{"compound": "K2PdO2", "space_group": "#36", "method": "hybrid DFT (HSE06)", "calculated direct band gap [eV]": 3.406, "median of the optical transition energies [eV]": 7.646}
{"compound": "C7H8Se", "space_group": "#4", "method": "r²SCAN+D3(BJ)", "calculated direct band gap [eV]": 3.350}
{"compound": "Ba2MgUO6", "space_group": "#225", "system": "biaxially strained by +1% in the (111) plane", "method": "r²SCANh", "calculated direct band gap [eV]": 3.309}
{"compound": "Sr2NbN3", "space_group": "#15", "method": "HSE03", "calculated direct band gap [eV]": 3.193}
{"compound": "Pb2Sb2S3Po2", "space_group": "#164", "method": "hybrid DFT (HSE06)", "calculated direct band gap [eV]": 0.409}
{"compound": "Li5PTe", "space_group": "#123", "method": "hybrid DFT (HSE06)", "calculated direct band gap [eV]": 2.393}
{"compound": "C5H5Cl3Hf", "space_group": "#11", "system": "pressurized to 1.5 GPa", "method": "HSE06+D3", "calculated direct band gap [eV]": 5.003, "directionally averaged hole effective mass (harmonic mean) [m0]": 2.844}
{"compound": "phosphorus trifluoride (PF3)", "space_group": "#173", "system": "pressurized to 2 GPa", "method": "DD-r²SCANH", "calculated direct band gap [eV]": 10.46}